Calculated properties

- calcium lead sulfide (CaPb2S3) [P-3m1]: DFT-LDA single-crystal elastic constant C33 100.4 GPa, single-crystal elastic constant C44 54.29 GPa, polycrystalline Poisson's ratio ν (Hill average) 0.270, polycrystalline P-wave velocity 4.236 km s⁻¹, polycrystalline transverse sound velocity 2.379 km s⁻¹, Debye temperature from elastic constants 273.4 K
- zinc rhodium silicide (ZnRhSi2) [P4/nmm]: GGA-PBEsol single-crystal elastic constant C33 322.2 GPa, single-crystal elastic constant C44 20.56 GPa, polycrystalline Poisson's ratio ν (Hill average) 0.381, polycrystalline P-wave velocity 5.449 km s⁻¹, polycrystalline transverse sound velocity 2.387 km s⁻¹, Debye temperature from elastic constants 330.2 K
- calcium hafnium oxide (CaHfO3) [R-3]: r2SCAN meta-GGA single-crystal elastic constant C33 188.2 GPa, single-crystal elastic constant C44 61.87 GPa, polycrystalline Poisson's ratio ν (Hill average) 0.301, polycrystalline P-wave velocity 5.956 km s⁻¹, polycrystalline transverse sound velocity 3.179 km s⁻¹, Debye temperature from elastic constants 444.5 K
- barium calcium sulfide (Ba2CaS3) [P-3m1]: vdW-DF-cx single-crystal elastic constant C33 81.16 GPa, single-crystal elastic constant C44 40.23 GPa, polycrystalline Poisson's ratio ν (Hill average) 0.256, polycrystalline P-wave velocity 4.746 km s⁻¹, polycrystalline transverse sound velocity 2.717 km s⁻¹, Debye temperature from elastic constants 292.7 K
- barium tantalum tin oxide (Ba2TaSnO6) [P4/mmm]: r2SCAN meta-GGA single-crystal elastic constant C33 190.7 GPa, single-crystal elastic constant C44 74.98 GPa, polycrystalline Poisson's ratio ν (Hill average) 0.236, polycrystalline P-wave velocity 5.618 km s⁻¹, polycrystalline transverse sound velocity 3.301 km s⁻¹, Debye temperature from elastic constants 446.5 K
- sodium cadmium iodide (NaCdI3) [R-3]: r2SCAN meta-GGA single-crystal elastic constant C33 28.40 GPa, single-crystal elastic constant C44 7.27 GPa, polycrystalline Poisson's ratio ν (Hill average) 0.336, polycrystalline P-wave velocity 2.496 km s⁻¹, polycrystalline transverse sound velocity 1.240 km s⁻¹, Debye temperature from elastic constants 124.5 K
- Sc-Cu-Li compound Sc3Cu2Li [P4/mmm], lattice fixed to that of Sc3Cu2Zn: GGA-PBEsol single-crystal elastic constant C33 85.87 GPa, single-crystal elastic constant C44 45.34 GPa, polycrystalline Poisson's ratio ν (Hill average) 0.298, polycrystalline P-wave velocity 5.276 km s⁻¹, polycrystalline transverse sound velocity 2.832 km s⁻¹, Debye temperature from elastic constants 366.0 K
- barium hafnium oxide (Ba2HfO4) [I4/mmm], at 15 GPa: GGA-PBEsol (remark: doubtful: two programs disagree under PBEsol) single-crystal elastic constant C33 332.6 GPa, polycrystalline Poisson's ratio ν (Hill average) 0.344, polycrystalline P-wave velocity 5.834 km s⁻¹
- YGeTaO6 [P-31c], on the lattice of YTiTaO6: r2SCAN meta-GGA single-crystal elastic constant C33 186.4 GPa, single-crystal elastic constant C44 76.34 GPa, polycrystalline Poisson's ratio ν (Hill average) 0.286, polycrystalline P-wave velocity 6.284 km s⁻¹, polycrystalline transverse sound velocity 3.439 km s⁻¹, Debye temperature from elastic constants 492.4 K
- Rb2CaMgSb2 [P-4m2]: HSE06 hybrid DFT single-crystal elastic constant C33 30.21 GPa, single-crystal elastic constant C44 8.74 GPa, polycrystalline Poisson's ratio ν (Hill average) 0.254, polycrystalline P-wave velocity 3.222 km s⁻¹, polycrystalline transverse sound velocity 1.851 km s⁻¹, Debye temperature from elastic constants 182.8 K
- ordered Nb0.75Ta0.25Mo [P4/mmm]: GGA-PBEsol single-crystal elastic constant C33 407.0 GPa, single-crystal elastic constant C44 65.49 GPa, polycrystalline Poisson's ratio ν (Hill average) 0.336, polycrystalline P-wave velocity 5.730 km s⁻¹, polycrystalline transverse sound velocity 2.851 km s⁻¹, Debye temperature from elastic constants 375.6 K
- lithium barium silver arsenide (LiBa2AgAs2) [P-6m2]: GGA-PBEsol single-crystal elastic constant C33 63.46 GPa, single-crystal elastic constant C44 30.27 GPa, polycrystalline Poisson's ratio ν (Hill average) 0.223, polycrystalline P-wave velocity 3.948 km s⁻¹, polycrystalline transverse sound velocity 2.358 km s⁻¹, Debye temperature from elastic constants 260.6 K
- Sr-Ga compound Sr3Ga [P4/mmm]: r2SCAN meta-GGA single-crystal elastic constant C33 26.29 GPa, single-crystal elastic constant C44 12.46 GPa, polycrystalline Poisson's ratio ν (Hill average) 0.231, polycrystalline P-wave velocity 3.252 km s⁻¹, polycrystalline transverse sound velocity 1.923 km s⁻¹, Debye temperature from elastic constants 182.7 K
- Sc4Bi2PSe [P4/mmm]: HISS single-crystal elastic constant C33 179.3 GPa, single-crystal elastic constant C44 40.27 GPa, polycrystalline Poisson's ratio ν (Hill average) 0.236, polycrystalline P-wave velocity 4.870 km s⁻¹, polycrystalline transverse sound velocity 2.864 km s⁻¹, Debye temperature from elastic constants 331.2 K
- Rb2CdGeTe4 [I-42m]: r2SCAN meta-GGA single-crystal elastic constant C33 50.68 GPa, single-crystal elastic constant C44 7.58 GPa, polycrystalline Poisson's ratio ν (Hill average) 0.272, polycrystalline P-wave velocity 2.491 km s⁻¹, polycrystalline transverse sound velocity 1.394 km s⁻¹, Debye temperature from elastic constants 139.6 K
- Mg-La-Au-Zn compound MgLaAu2Zn2 [C2/m]: GGA-PBEsol (remark: doubtful: it relaxed to a cell whose proportions differ from the given one's by over 8%) single-crystal elastic constant C33 101.6 GPa, single-crystal elastic constant C44 6.19 GPa, polycrystalline Poisson's ratio ν (Hill average) 0.406
- scandium indium sulfide (ScInS2) [P-3m1]: GGA-PBEsol single-crystal elastic constant C33 112.1 GPa, single-crystal elastic constant C44 14.48 GPa, polycrystalline Poisson's ratio ν (Hill average) 0.310, polycrystalline P-wave velocity 4.438 km s⁻¹, polycrystalline transverse sound velocity 2.329 km s⁻¹, Debye temperature from elastic constants 277.1 K
- calcium tantalum iridium silicide (Ca2TaIr4Si3) [P-4m2]: HSE06 hybrid DFT single-crystal elastic constant C33 255.3 GPa, single-crystal elastic constant C44 66.92 GPa, polycrystalline Poisson's ratio ν (Hill average) 0.355, polycrystalline P-wave velocity 4.675 km s⁻¹, polycrystalline transverse sound velocity 2.218 km s⁻¹, Debye temperature from elastic constants 286.6 K
- ruthenium nickel silicide (RuNi2Si4) [R-3m]: r2SCAN meta-GGA single-crystal elastic constant C33 357.6 GPa, single-crystal elastic constant C44 119.3 GPa, polycrystalline Poisson's ratio ν (Hill average) 0.360
- W-Pd compound WPd8 [I4/mmm], lattice fixed to that of WRu8: r2SCAN meta-GGA single-crystal elastic constant C33 380.6 GPa, single-crystal elastic constant C44 145.4 GPa, polycrystalline Poisson's ratio ν (Hill average) 0.352, polycrystalline P-wave velocity 5.598 km s⁻¹, polycrystalline transverse sound velocity 2.674 km s⁻¹, Debye temperature from elastic constants 373.1 K
- MgTlO6Cl [P312]: GGA-PBEsol single-crystal elastic constant C33 174.8 GPa, single-crystal elastic constant C44 14.88 GPa, polycrystalline Poisson's ratio ν (Hill average) 0.369, polycrystalline P-wave velocity 5.115 km s⁻¹, polycrystalline transverse sound velocity 2.332 km s⁻¹, Debye temperature from elastic constants 352.3 K
- Ti5WCo4 [P4/mmm]: GGA-PBEsol single-crystal elastic constant C33 311.2 GPa, single-crystal elastic constant C44 59.31 GPa, polycrystalline Poisson's ratio ν (Hill average) 0.370, polycrystalline P-wave velocity 5.708 km s⁻¹, polycrystalline transverse sound velocity 2.591 km s⁻¹, Debye temperature from elastic constants 367.6 K
- Mg3Al2S6 [R3], on the lattice of Mg3Al2Se6: GGA-PBEsol single-crystal elastic constant C33 57.14 GPa, single-crystal elastic constant C44 17.46 GPa, polycrystalline Poisson's ratio ν (Hill average) 0.202, polycrystalline P-wave velocity 5.319 km s⁻¹, polycrystalline transverse sound velocity 3.249 km s⁻¹, Debye temperature from elastic constants 360.3 K
- aluminum scandium oxide (Al3ScO6) [R-3]: GGA-PBEsol single-crystal elastic constant C33 296.3 GPa, single-crystal elastic constant C44 110.2 GPa, polycrystalline Poisson's ratio ν (Hill average) 0.323, polycrystalline P-wave velocity 9.164 km s⁻¹, polycrystalline transverse sound velocity 4.688 km s⁻¹, Debye temperature from elastic constants 733.3 K